DFT results

CH2CHCHCH2 adsorbed on the Mo(110) surface / rev-vdW-DF2 / nearest-neighbour C_ads–Mo_surf distance: 2.19 angstrom / nearest-neighbour H_ads–Mo_surf distance: 2.00 angstrom / longest C-H bond length in the adsorbate: 1.16 angstrom / maximum C-C bond length within the adsorbate: 1.49 angstrom
CHCHCHCHCH adsorbed on Si-terminated Mo5Si3(110) / rev-vdW-DF2 / nearest-neighbour C_ads–Mo_surf distance: 2.15 angstrom / nearest-neighbour C_ads–Si_surf distance: 1.94 angstrom / maximum C-C bond length within the adsorbate: 1.49 angstrom
CH3C(CH2)NH2 on Mo/N-terminated β-Mo2N(001) / rev-vdW-DF2 / nearest-neighbour C_ads–Mo_surf distance: 2.31 angstrom / nearest-neighbour H_ads–Mo_surf distance: 2.13 angstrom / nearest-neighbour N_ads–Mo_surf distance: 2.21 angstrom / maximum C-C bond length within the adsorbate: 1.53 angstrom / length of the C–N bond in the adsorbed state: 1.49 angstrom
CH3C(CH2)CH2 adsorbed on the Si-terminated Mo3Si(110) surface / rev-vdW-DF2 / nearest-neighbour C_ads–Mo_surf distance: 2.59 angstrom / nearest-neighbour C_ads–Si_surf distance: 1.95 angstrom / maximum C-C bond length within the adsorbate: 1.50 angstrom